Calculated properties

- SrPd₂Ge₂ (strontium palladium germanide) [I4/mmm, No. 139], neutral Pd vacancy, cell size N_atoms = 25: LAK density of states within about 0.4 eV of the Fermi energy 0.514 states/eV per atom
- W5Ge3 [P63/mcm], neutral W-on-Ge antisite, 32-atom cell: r²SCAN density of states within about 0.4 eV of the Fermi energy 0.590 states/eV per atom
- cubic Laves phase W₂Zr: PW91 density of states within about 0.4 eV of the Fermi energy 0.503 states/eV per atom
- Zr2CN [P4/mmm]: WC density of states within about 0.4 eV of the Fermi energy 0.266 states/eV per atom
- CCa₂Si₃ [R32, No. 155]: WC density of states within about 0.4 eV of the Fermi energy 0.303 states/eV per atom
- alpha-Zr [P63/mmc], (11-20) surface, 6.4 Å film: r2SCAN+rVV10 (remark: doubtful: the cell's symmetry or starting geometry may have kept it from a lower structure) density of states within about 0.4 eV of the Fermi energy 1.331 states/eV per atom
- GeSiTiV [Pm, No. 6], Ga on the Ge site, at a (010) biaxial strain of -0.8% (ordered structure's axes), site fraction 1/6: PBE density of states within about 0.4 eV of the Fermi energy 0.682 states/eV per atom
- Rh-Au-Pb compound RhAuPb₄ [I422, No. 97]: r²SCAN density of states within about 0.4 eV of the Fermi energy 0.473 states/eV per atom